{"compound": "the gas-phase dissociative electron attachment e⁻ + HfCl2(OMe)2 → HfCl(OMe)2 + Cl⁻", "method": "B2GP-PLYP-D3(BJ)//ωB97X-D3(BJ)", "remark": "not checked against measurements", "thermodynamic threshold energy at 0 K [eV]": 1.85}
{"compound": "reaction IrCl(CO)3(g) + e⁻ → Ir(CO)3⁻(g) + Cl(g)", "method": "PBE0-D3(BJ)//ωB97X-D3(BJ)", "remark": "not checked against measurements", "thermodynamic threshold energy at 0 K [eV]": 1.34}
{"compound": "the gas-phase dissociative ionization e⁻ + AlH3(OH2) → AlH3⁺ + H2O + 2 e⁻", "method": "ωB97M-V//ωB97X-D3(BJ)", "remark": "not checked against measurements", "thermodynamic threshold energy at 0 K [eV]": 11.12}
{"compound": "gas-phase dissociative ionization e⁻ + AlH3(thf) → AlH3 + THF⁺ + 2 e⁻", "system": "thf: tetrahydrofuran", "method": "CCSD(T)//ωB97X-D3(BJ)", "remark": "not checked against measurements", "thermodynamic threshold energy at 0 K [eV]": 10.49}
{"compound": "the gas-phase dissociative electron attachment e⁻ + Ta(NtBu)Cl → Ta(NtBu) + Cl⁻", "method": "r2SCAN-D4//ωB97X-D3(BJ)", "remark": "not checked against measurements", "thermodynamic threshold energy at 0 K [eV]": 1.25}
{"compound": "gas-phase ion-pair formation e⁻ + Ta(NtBu)(NH2)3 → Ta(NH2)3⁺ + NtBu⁻ + e⁻", "method": "PBE0-D3(BJ)//ωB97X-D3(BJ)", "remark": "not checked against measurements", "thermodynamic threshold energy at 0 K [eV]": 11.34}
{"compound": "BBr2(CO) + Br⁻ channel of DEA to gaseous BBr3(CO)", "method": "PBE0-D3(BJ)//ωB97X-D3(BJ)", "remark": "not checked against measurements", "thermodynamic threshold energy at 0 K [eV]": -0.63}
{"compound": "gas-phase dissociative ionization e⁻ + Me2S → SMe⁺ + CH3 + 2 e⁻", "system": "parent molecule: dimethyl sulfide", "method": "PBE0-D3(BJ)//ωB97X-D3(BJ)", "remark": "not checked against measurements", "thermodynamic threshold energy at 0 K [eV]": 12.15}
{"compound": "gas-phase EI fragmentation pathway BBr3(CO) + e⁻ → [BBr3]⁺ + CO + 2e⁻", "method": "PBE0-D3(BJ)//ωB97X-D3(BJ)", "remark": "not checked against measurements", "thermodynamic threshold energy at 0 K [eV]": 10.46}
{"compound": "gas-phase dissociative electron attachment e⁻ + Se(OH)(OEt) → Se(OEt)⁻ + OH", "method": "B2GP-PLYP-D3(BJ)//ωB97X-D3(BJ)", "remark": "not checked against measurements", "thermodynamic threshold energy at 0 K [eV]": 1.02}
{"compound": "gas-phase dissociative electron attachment e⁻ + Si(vinyl)F2 → Si(vinyl)F⁻ + F", "method": "CCSD(T)//ωB97X-D3(BJ)", "remark": "not checked against measurements", "thermodynamic threshold energy at 0 K [eV]": 4.33}
{"compound": "the gas-phase dissociative ionization e⁻ + CoCl(CO)2 → Co(CO)2 + Cl⁺ + 2 e⁻", "method": "B2GP-PLYP-D3(BJ)//ωB97X-D3(BJ)", "remark": "not checked against measurements; the double hybrid and the other functionals disagree; spin-contaminated", "thermodynamic threshold energy at 0 K [eV]": 15.85}